{"formula": "CrRh3Ga2", "sg": "P-3m1, #164", "xc": "r2SCAN", "mean Bader basin volume V_Bader of Cr [Å3]": 9.8, "mean Bader basin volume V_Bader of Rh [Å3]": 16.6, "mean Bader basin volume V_Bader of Ga [Å3]": 11.1}
{"formula": "La4Sb2PN2", "sg": "C2/m, #12", "xc": "r2SCAN+rVV10", "mean Bader basin volume V_Bader of La [Å3]": 24.7, "mean Bader basin volume V_Bader of Sb [Å3]": 48.8, "mean Bader basin volume V_Bader of P [Å3]": 34.2, "mean Bader basin volume V_Bader of N [Å3]": 16.6}
{"formula": "La2Pt3AgAl4", "sg": "P-4m2, #115", "xc": "r2SCAN", "mean Bader basin volume V_Bader of La [Å3]": 21.6, "mean Bader basin volume V_Bader of Pt [Å3]": 33.0, "mean Bader basin volume V_Bader of Ag [Å3]": 23.3, "mean Bader basin volume V_Bader of Al [Å3]": 8.4}
{"formula": "C14H6Br2S4", "sg": "P21/c", "xc": "r2SCAN+rVV10", "mean Bader basin volume V_Bader of C [Å3]": 10.6, "mean Bader basin volume V_Bader of H [Å3]": 6.6, "mean Bader basin volume V_Bader of S [Å3]": 23.4, "mean Bader basin volume V_Bader of Br [Å3]": 33.0}
{"formula": "Fr5NaI6", "sg": "C2/m, #12", "xc": "r2SCAN+rVV10", "mean Bader basin volume V_Bader of Fr [Å3]": 47.3, "mean Bader basin volume V_Bader of Na [Å3]": 11.9, "mean Bader basin volume V_Bader of I [Å3]": 63.1}
{"formula": "Y5BiS4", "sg": "C2/m, #12", "xc": "r2SCAN", "mean Bader basin volume V_Bader of Y [Å3]": 15.9, "mean Bader basin volume V_Bader of Bi [Å3]": 39.0, "mean Bader basin volume V_Bader of S [Å3]": 28.1}
{"formula": "La2Cu3In5", "sg": "Ibam, #72", "xc": "r2SCAN", "mean Bader basin volume V_Bader of La [Å3]": 24.5, "mean Bader basin volume V_Bader of Cu [Å3]": 18.6, "mean Bader basin volume V_Bader of In [Å3]": 24.5}
{"formula": "Y3Co7Zn2", "sg": "R-3m, #166", "xc": "r2SCAN", "mean Bader basin volume V_Bader of Y [Å3]": 14.7, "mean Bader basin volume V_Bader of Co [Å3]": 15.6, "mean Bader basin volume V_Bader of Zn [Å3]": 14.3}
{"formula": "CaIn5", "sg": "Immm, #71", "xc": "r2SCAN", "mean Bader basin volume V_Bader of Ca [Å3]": 15.1, "mean Bader basin volume V_Bader of In [Å3]": 28.3}
{"formula": "Sn7SBr12", "sg": "R-3", "xc": "r2SCAN+rVV10", "mean Bader basin volume V_Bader of Sn [Å3]": 23.2, "mean Bader basin volume V_Bader of S [Å3]": 28.2, "mean Bader basin volume V_Bader of Br [Å3]": 39.7}
{"formula": "C17H17N3", "sg": "P-1, #2", "xc": "r2SCAN+rVV10", "mean Bader basin volume V_Bader of C [Å3]": 10.5, "mean Bader basin volume V_Bader of H [Å3]": 6.7, "mean Bader basin volume V_Bader of N [Å3]": 13.1}
{"formula": "Sr5Ir6O18", "sg": "Im-3, #204", "xc": "r2SCAN", "mean Bader basin volume V_Bader of Sr [Å3]": 19.3, "mean Bader basin volume V_Bader of Ir [Å3]": 11.6, "mean Bader basin volume V_Bader of O [Å3]": 13.1}
{"formula": "Sc3CSe2", "sg": "Immm, #71", "xc": "r2SCAN", "mean Bader basin volume V_Bader of Sc [Å3]": 10.6, "mean Bader basin volume V_Bader of C [Å3]": 20.3, "mean Bader basin volume V_Bader of Se [Å3]": 27.2}
{"formula": "ScTi", "sg": "Pmmn, #59", "xc": "r2SCAN", "mean Bader basin volume V_Bader of Sc [Å3]": 18.4, "mean Bader basin volume V_Bader of Ti [Å3]": 23.4}
{"formula": "NaCuHfS3", "sg": "P2_1/m, #11", "xc": "r2SCAN", "mean Bader basin volume V_Bader of Na [Å3]": 9.8, "mean Bader basin volume V_Bader of Cu [Å3]": 12.2, "mean Bader basin volume V_Bader of Hf [Å3]": 12.2, "mean Bader basin volume V_Bader of S [Å3]": 28.3}
{"formula": "MgScAlO4", "sg": "R3m, #160", "xc": "r2SCAN", "mean Bader basin volume V_Bader of Mg [Å3]": 4.8, "mean Bader basin volume V_Bader of Sc [Å3]": 8.4, "mean Bader basin volume V_Bader of Al [Å3]": 3.5, "mean Bader basin volume V_Bader of O [Å3]": 14.7}
{"formula": "Pt3Sn2Ge2", "sg": "C2/m, #12", "xc": "r2SCAN", "mean Bader basin volume V_Bader of Pt [Å3]": 21.9, "mean Bader basin volume V_Bader of Sn [Å3]": 21.6, "mean Bader basin volume V_Bader of Ge [Å3]": 15.5}
{"formula": "Sc5Re2C7", "sg": "Cmmm, #65", "xc": "r2SCAN", "mean Bader basin volume V_Bader of Sc [Å3]": 9.8, "mean Bader basin volume V_Bader of Re [Å3]": 17.4, "mean Bader basin volume V_Bader of C [Å3]": 12.4}
{"formula": "Sr4Ag2Ga", "sg": "R-3m", "xc": "r2SCAN", "mean Bader basin volume V_Bader of Sr [Å3]": 24.3, "mean Bader basin volume V_Bader of Ag [Å3]": 49.4, "mean Bader basin volume V_Bader of Ga [Å3]": 39.3}
{"formula": "K2HgSnS4", "sg": "C2", "xc": "r2SCAN+rVV10", "mean Bader basin volume V_Bader of K [Å3]": 21.0, "mean Bader basin volume V_Bader of Hg [Å3]": 25.1, "mean Bader basin volume V_Bader of Sn [Å3]": 18.1, "mean Bader basin volume V_Bader of S [Å3]": 32.3}
{"formula": "K3TeF", "sg": "Pm-3m, #221", "xc": "r2SCAN+rVV10", "mean Bader basin volume V_Bader of K [Å3]": 21.2, "mean Bader basin volume V_Bader of Te [Å3]": 61.4, "mean Bader basin volume V_Bader of F [Å3]": 16.5}
{"formula": "Y2Ni3Cu", "sg": "P6_3/mmc, #194", "xc": "r2SCAN", "mean Bader basin volume V_Bader of Y [Å3]": 14.8, "mean Bader basin volume V_Bader of Ni [Å3]": 16.0, "mean Bader basin volume V_Bader of Cu [Å3]": 15.2}
{"formula": "ZnTeO4", "sg": "Pbcn, #60", "xc": "r2SCAN", "mean Bader basin volume V_Bader of Zn [Å3]": 8.9, "mean Bader basin volume V_Bader of Te [Å3]": 8.7, "mean Bader basin volume V_Bader of O [Å3]": 12.4}
{"formula": "Pt2CuZn", "sg": "Fm-3m, #225", "xc": "r2SCAN", "mean Bader basin volume V_Bader of Pt [Å3]": 17.6, "mean Bader basin volume V_Bader of Cu [Å3]": 10.0, "mean Bader basin volume V_Bader of Zn [Å3]": 9.7}
{"formula": "LiCe2N3", "sg": "Immm, #71", "xc": "r2SCAN", "mean Bader basin volume V_Bader of Li [Å3]": 4.0, "mean Bader basin volume V_Bader of Ce [Å3]": 17.0, "mean Bader basin volume V_Bader of N [Å3]": 17.4}
{"formula": "La3Mg3Al8", "sg": "Immm, #71", "xc": "r2SCAN", "mean Bader basin volume V_Bader of La [Å3]": 24.6, "mean Bader basin volume V_Bader of Mg [Å3]": 10.7, "mean Bader basin volume V_Bader of Al [Å3]": 26.1}
{"formula": "SrLaCu", "sg": "Pmma, #51", "xc": "r2SCAN", "mean Bader basin volume V_Bader of Sr [Å3]": 41.2, "mean Bader basin volume V_Bader of La [Å3]": 39.4, "mean Bader basin volume V_Bader of Cu [Å3]": 26.5}
{"formula": "Ca3TaNb2N6", "sg": "C2/m, #12", "xc": "r2SCAN", "mean Bader basin volume V_Bader of Ca [Å3]": 11.1, "mean Bader basin volume V_Bader of Ta [Å3]": 10.5, "mean Bader basin volume V_Bader of Nb [Å3]": 11.0, "mean Bader basin volume V_Bader of N [Å3]": 13.2}
{"formula": "Sr2Pt4InAl3", "sg": "P-4m2, #115", "xc": "r2SCAN", "mean Bader basin volume V_Bader of Sr [Å3]": 17.9, "mean Bader basin volume V_Bader of Pt [Å3]": 31.5, "mean Bader basin volume V_Bader of In [Å3]": 19.3, "mean Bader basin volume V_Bader of Al [Å3]": 8.2}
{"formula": "Na3PaZr2Se6", "sg": "P-1", "xc": "r2SCAN", "mean Bader basin volume V_Bader of Na [Å3]": 9.3, "mean Bader basin volume V_Bader of Pa [Å3]": 21.2, "mean Bader basin volume V_Bader of Zr [Å3]": 15.5, "mean Bader basin volume V_Bader of Se [Å3]": 34.3}
{"formula": "Sc2PtP", "sg": "Amm2, #38", "xc": "r2SCAN", "mean Bader basin volume V_Bader of Sc [Å3]": 10.7, "mean Bader basin volume V_Bader of Pt [Å3]": 27.2, "mean Bader basin volume V_Bader of P [Å3]": 23.8}
{"formula": "Mg2NiIr", "sg": "P4/mmm", "xc": "r2SCAN", "mean Bader basin volume V_Bader of Mg [Å3]": 5.0, "mean Bader basin volume V_Bader of Ni [Å3]": 19.1, "mean Bader basin volume V_Bader of Ir [Å3]": 28.0}